Calculated properties

r2SCAN gives VW4B3 (space group I4/mcm) a shear elastic modulus of 211 GPa and a Young's modulus of 525 GPa. r2SCAN predicts that MnP-type NiSi (space group Pnma) has a total magnetic moment per atom of 0.00 Bohr magnetons per atom. r2SCAN+rVV10 gives TbHg(100) deposited on 4H SiC(11-20) a shortest interatomic distance across the interface of 2.39 Å and a dipole potential step across the interface of -2.05 eV. r2SCAN predicts that V₃P (space group I-4) has a D_calc of 5.99 g/cm^3, an E_hull (compound itself excluded from the hull) of 16 meV per atom, an atomisation energy per atom of 5.07 eV/atom and a density of states at the Fermi energy of 0.71 per eV per atom. r2SCAN+rVV10 predicts that Fm-3m NaF(100) on I4/mmm Na4OI2(001), fit 2 has a W_sep of 0.172 J/m^2, a shortest interatomic distance across the interface of 2.83 Å and a dipole potential step across the interface of -0.255 eV. r2SCAN+rVV10 with HSE06 band edges gives the triclinic HfZrO₄(001) [baddeleyite (001)]/BiGaO₃(001) heterointerface a valence-band edge of HfZrO₄ above that of BiGaO₃ of -1.48 eV and a conduction-band edge of HfZrO₄ above that of BiGaO₃ of 0.952 eV. r2SCAN+rVV10 predicts that Cu₂O(111) deposited on Si(111) has a W_sep of 2.60 J/m^2, a shortest interatomic distance across the interface of 1.67 Å and a dipole potential step across the interface of -0.0885 eV. r2SCAN+rVV10 predicts that TiN(100) deposited on AgBr(100) (remark: this method failed a lab check: work of separation) has a W_sep of 0.903 J/m^2. r2SCAN predicts that Hf₃P(110) (space group I-4) has a specific surface energy of 2.02 J/m^2. r2SCAN+rVV10 gives Lu₂SiO₅(10-1) deposited on InP(110) a W_sep of 0.579 J/m^2, a shortest interatomic distance across the interface of 2.20 Å and a dipole potential step across the interface of 0.361 eV. r2SCAN+rVV10 gives 1L-PbBi₂Te₄/1L-SnS₂ an E_b of 13.2 meV/Å², a separation between the two sheets of 3.38 Å and an interlayer dipole step of -0.168 eV. r2SCAN+rVV10 predicts that AlPtHo (space group P-62m) (partner: Mg(0001)) has a W_ad on Mg(0001) (r²SCAN+rVV10) of 2.02 J/m^2.